Relaxed structures from a DFT study of these cases:
- the etch step (*Ge)2(*GeF)SiF + F(g) → (*Ge)(*GeF)SiF2 + *Ge• (F• breaking the Si-Ge back bond, from the Si side) on Si0.5Ge0.5(100)-(2×1), with one F on each dimer atom
- the etch step F(g) → F (on its neighbour Ge), with none of the surface's bonds parted, though Ge-Ge is stretched to 3.0 Å (the first reaction of F• near the Si-Ge back bond of (*Ge)2(*GeF)SiF) on Si0.5Ge0.5(100)-(2×1), with one F on each dimer atom

They can include metastable forms and reference structures, such as a clean host or a free molecule. Learned potentials proposed many of the starting structures, and made any amorphous part.

A slab (F9Ge28H16Si28, net moment 1 μB), relaxed in r2SCAN+rVV10 with the first 32 atoms held:
81
Lattice="11.0667 0 0 0 11.0667 0 0 0 25" pbc="T T F"
H 3.598 0.842 6.015
H 9.121 0.841 6.006
H 4.704 1.916 6.021
H 10.257 1.954 6.036
H 0.807 3.582 6.037
H 6.372 3.599 6.017
H 1.93 4.685 6.029
H 7.483 4.721 6.046
H 9.133 6.326 6.044
H 3.584 6.371 6
H 4.724 7.488 6.036
H 10.237 7.505 6.044
H 0.831 9.102 6.049
H 6.342 9.119 6.042
H 1.928 10.234 6.017
H 7.467 10.225 6.018
Ge 2.767 0 6.959
Ge 8.3 0 6.959
Si 0 2.767 6.959
Ge 5.533 2.767 6.959
Ge 2.767 5.533 6.959
Si 8.3 5.533 6.959
Si 0 8.3 6.959
Si 5.533 8.3 6.959
Si 1.383 1.383 8.343
Ge 6.917 1.383 8.343
Si 4.15 4.15 8.343
Ge 9.683 4.15 8.343
Si 1.383 6.917 8.343
Si 6.917 6.917 8.343
Ge 4.15 9.683 8.343
Ge 9.683 9.683 8.343
Si 2.732 2.807 9.669
Si 0.05 5.517 9.704
Ge 5.524 5.534 9.732
Ge 2.745 8.28 9.746
Si 8.265 8.304 9.682
Si 5.547 11.052 9.716
Ge 0.009 0.026 9.764
Ge 8.326 2.749 9.782
Ge 4.122 1.395 10.995
Ge 9.673 6.915 10.993
Si 1.374 4.125 11.117
Si 6.933 4.164 11.073
Si 1.394 9.682 11.093
Ge 6.912 9.666 11.149
Si 9.71 1.394 11.193
Ge 4.132 6.915 11.231
Ge 5.538 2.783 12.402
Si 8.301 5.55 12.364
Ge 11.046 8.307 12.434
Si 2.78 11.058 12.371
Si 0.053 2.741 12.525
Ge 8.338 0.011 12.602
Ge 2.698 5.476 12.643
Si 5.545 8.301 12.604
Si 1.438 1.295 13.815
Ge 9.678 4.202 13.778
Si 6.969 6.842 13.823
Si 4.14 9.774 13.814
Ge 6.859 1.422 13.948
Si 9.759 9.673 13.918
Ge 4.219 4.108 13.985
Ge 1.24 6.92 14.019
Si 5.032 0.432 15.131
Ge 3.277 2.159 15.108
Ge 7.815 3.358 15.12
Si 6.068 5.104 15.131
Ge 8.681 7.898 15.122
Ge 2.29 8.895 15.058
Si 0.505 10.614 15.091
Si 10.667 6.653 15.784
F 10.515 5.256 16.518
F 5.388 0 16.619
F 5.732 5.55 16.623
F 7.936 8.534 16.569
F 0.154 11.052 16.581
F 2.771 2.537 16.731
F 2.857 8.55 16.669
F 8.249 2.94 16.751
F 0.146 7.639 16.912
